Calculated properties

thermal-mode ALD of MoSi2, step 1 MoF5, step 2 SiH4, on the Si-terminated tetragonal MoSi2(112) growth surface, doses: 10 Pa for 2 s then 100 Pa for 10 s, with 5 s purges by a mean-field microkinetic model on RPBE//rev-vdW-DF2 (worse than guessing on published processes) (remark: this model missed its lab check; growth from the precursor alone may be false; saturation is unsure, as dense layers rebuild the surface; etching; that may be false, as this functional puts deposition too far uphill) => net GPC (Mo, 400 °C) -0.26 atoms/nm², net GPC (Si, 400 °C) -0.52 atoms/nm²